Calculations on Ba3Sn2As4 (C2/c) with r2SCAN+rVV10 yield an electron effective mass of 0.46 m_e.
Calculations on MgRu2Sn (P4/mmm) with r2SCAN yield an electrons per atom (filled shells, Ru 4d) of 7.8, a band centre from the Fermi level (filled shells, Ru 4d) of -1.69 eV, an electrons per atom (filled shells, Sn 5s) of 1.2, a band centre from the Fermi level (filled shells, Sn 5s) of -8.27 eV, an electrons per atom (filled shells, Sn 5p) of 2.7 and a band centre from the Fermi level (filled shells, Sn 5p) of -3.74 eV.
Calculations on SrGa2Ge2 (Pnma) with r2SCAN yield a field gradient Vzz (Sr) of -1.59 ×10²¹ V/m², a field gradient's asymmetry (Sr) of 0.85, a quadrupole coupling size (Sr) of 11.7 MHz and a highest NQR line (Sr) of 1.84 MHz.
With r2SCAN+rVV10 shifted to the HSE06 gap, we obtain for C17H11Br2NO2 (P-1) a refractive index at long wavelengths of 1.94, an electronic permittivity of 3.78, a refractive index at 589 nm of 2.09, a birefringence at long wavelengths of 0.477, a birefringence at 589 nm of 0.671 and an onset of direct absorption at 1 per μm of 2.03 eV.
With r2SCAN, we obtain for Ca3Cu9Ga2 (Immm) a unscreened plasma energy of free electrons of 4.84 eV, a least unscreened plasma energy over polarisations of 2.79 eV, a lowest plasmon of 11.84 eV, a plasmonic quality −ε1/ε2 at 633 nm of 0.90, a sunlight absorbed by an opaque piece of 31 % and a daylight through a 10 nm film of 39 %.
Calculations on Na2NiMnO4 (P2/m) with r2SCAN+U yield an energy above hull of 20 meV/atom and a density of 4.62 g/cm³.
With r2SCAN, we obtain for YHfPt (P4/nmm) a unscreened plasma energy of free electrons of 3.34 eV, a least unscreened plasma energy over polarisations of 2.99 eV, a lowest plasmon of 12.65 eV, a plasmonic quality −ε1/ε2 at 633 nm of 0.05, a sunlight absorbed by an opaque piece of 52 % and a daylight through a 10 nm film of 32 %.
With r2SCAN, we obtain for HfNiCuZn (F-43m) a states at Fermi level with spin-orbit coupling of 0.61 per eV per atom and a cohesive energy with spin-orbit coupling of 4.28 eV/atom.
Calculations on La6PtSe2S3 (C2/m) with r2SCAN+rVV10 yield a states at Fermi level with spin-orbit coupling of 0.42 per eV per atom.
Calculations on ZnZrTe2 (Amm2) with r2SCAN yield an absorption of a small sphere in water (400 to 700 nm) of 11 μm²/μm³ and an absorption of a small sphere in water (700 to 1350 nm) of 4.6 μm²/μm³.
With r2SCAN+U+rVV10, we obtain for Na2TlCrBr6 (R3) a band centre from the valence band top (filled shells, Br 4p) of -1.78 eV.
Calculations on Pd2IrTe6 (P-31m) with r2SCAN+rVV10 yield an absorption of a small sphere in water (400 to 700 nm) of 16 μm²/μm³ and an absorption of a small sphere in water (700 to 1350 nm) of 4.7 μm²/μm³.
Calculations on C13H8F2N4S (C2/c) with r2SCAN+rVV10 shifted to the HSE06 gap yield a refractive index at long wavelengths of 1.86, an electronic permittivity of 3.48, a refractive index at 589 nm of 2.01, a birefringence at long wavelengths of 0.360, a birefringence at 589 nm of 0.532 and an onset of direct absorption at 1 per μm of 2.23 eV.
Calculations on Mn5Cr(PO4)6 (P1) with r2SCAN+U yield a mean Bader basin volume (Mn) of 8.7 Å³, a mean Bader basin volume (Cr) of 7.6 Å³, a mean Bader basin volume (P) of 2.8 Å³ and a mean Bader basin volume (O) of 14.9 Å³.
Calculations on the 121Sb Mössbauer effect in Pd6Sb2As (P-62m) with r2SCAN yield an isomer shift against InSb (Sb) of 0.60 mm/s, a quadrupole coupling (Sb) of -7.16 mm/s, a field gradient Vzz (Sb) of 16.3 ×10²¹ V/m² and a field gradient's asymmetry (Sb) of 0.00.
Calculations on Ca3Ni4Al7 (C2/m) with r2SCAN yield a plasma frequency of 3.61 eV, a rms Fermi velocity of 4.49 ×10⁵ m/s, a resistivity times mean free path of 18.3 ×10⁻¹⁶ Ω m², a lowest plasma frequency of 2.24 eV, a highest plasma frequency of 4.68 eV and a resistivity times mean free path along best axis of 11.4 ×10⁻¹⁶ Ω m².
With r2SCAN+rVV10, we obtain for C15H17Cl2NO2 (P-1) a mean Bader basin volume (C) of 8.6 Å³, a mean Bader basin volume (H) of 6.5 Å³, a mean Bader basin volume (O) of 15.4 Å³, a mean Bader basin volume (N) of 10.9 Å³ and a mean Bader basin volume (Cl) of 29.3 Å³.
Calculations on BeAl2SiN4 (I-42m) with GW (G₀W₀@r2SCAN) yield a calculated band gap of 5.51 eV.
With r2SCAN, we obtain for Cu6TiNbS8 (P-4m2) a colour CIELAB (L*) of 57, a colour CIELAB (a*) of -1, a colour CIELAB (b*) of -10 and a colour CIELAB (C*) of 10.
Calculations on ZrS2 (R-3m) with r2SCAN+rVV10 yield a hole mass (in the ab plane) of 2.0 m_e and a hole mass (along c) of 0.43 m_e.
With r2SCAN, we obtain for Zr2Co3Sn2 (R3m) a shear modulus of 75.0 GPa, a Young's modulus of 189 GPa, a Poisson ratio of 0.26, a density of 8.37 g/cm³, a hydrostatic bulk modulus of 134 GPa and a universal anisotropy index of 0.03.
Calculations on Gd2H2BrCl3 (P3m1) with r2SCAN+rVV10 shifted to the HSE06 gap yield a refractive index at long wavelengths of 1.95, an electronic permittivity of 3.78, a refractive index at 589 nm of 1.98, a birefringence at long wavelengths of 0.098, a birefringence at 589 nm of 0.108 and a Abbe number of 37.
Calculations on Ba2MgGa3 (Cm) with r2SCAN yield a formation energy of -0.42 eV/atom.
With r2SCAN+rVV10, we obtain for CuBi (Pmma) an electrons per atom (filled shells, Cu 3d) of 9.8, a band centre from the Fermi level (filled shells, Cu 3d) of -3.19 eV, an electrons per atom (filled shells, Bi 6s) of 1.9, a band centre from the Fermi level (filled shells, Bi 6s) of -10.94 eV, an electrons per atom (filled shells, Bi 6p) of 3.3 and a band centre from the Fermi level (filled shells, Bi 6p) of -3.11 eV.
With r2SCAN, we obtain for Ba2Au4GaGe3 (P-4m2) a shear modulus of 31.3 GPa, a Young's modulus of 82.2 GPa, a Poisson ratio of 0.31, a density of 9.88 g/cm³, a hydrostatic bulk modulus of 73.8 GPa and a universal anisotropy index of 0.43.
With r2SCAN, we obtain for CaLa4Mg (P4/mmm) (remark: metallic, and in good metals electrons carry most of the heat) a bulk over shear modulus of 1.65, a longitudinal sound speed of 3.02 km/s, a transverse sound speed of 1.75 km/s, a mean sound speed of 1.94 km/s, a Debye temperature of 174 K and a minimum lattice thermal conductivity of 0.33 W/(m K).
Calculations on Co7Ir3 (Amm2) with r2SCAN yield a sizes of spin moments (with spin-orbit coupling, Co) of 2.01 μB and a net spin moment (with spin-orbit coupling) of 14.97 μB per formula unit.
Calculations on ScHf2Zr3 (P-62m) with r2SCAN yield a unscreened plasma energy of free electrons of 3.19 eV, a least unscreened plasma energy over polarisations of 2.75 eV, a lowest plasmon of 7.55 eV, a sunlight absorbed by an opaque piece of 40 %, a daylight through a 10 nm film of 16 % and a width of hyperbolic range of 0.00 eV.
With r2SCAN, we obtain for Na3As (Fm-3m) a bulk over shear modulus of 1.77, a longitudinal sound speed of 4.22 km/s, a transverse sound speed of 2.40 km/s, a mean sound speed of 2.66 km/s, a Debye temperature of 283 K and a minimum lattice thermal conductivity of 0.64 W/(m K).
With r2SCAN+rVV10, we obtain for V2Se9 (C2/c) a field gradient Vzz (V) of 3.28 ×10²¹ V/m², a field gradient's asymmetry (V) of 0.73, a quadrupole coupling size (V) of 4.13 MHz and a highest NQR line (V) of 0.834 MHz.
With r2SCAN+rVV10, we obtain for Ag2TeSeS2 (Cc) a bulk modulus of 25 GPa.
With r2SCAN, we obtain for Ti3TaPd (C2/m) a field gradient Vzz (Ta) of 2.29 ×10²¹ V/m², a field gradient's asymmetry (Ta) of 0.97, a quadrupole coupling size (Ta) of 176 MHz, a highest NQR line (Ta) of 33.8 MHz, a field gradient Vzz (Pd) of 8.43 ×10²¹ V/m² and a field gradient's asymmetry (Pd) of 0.78.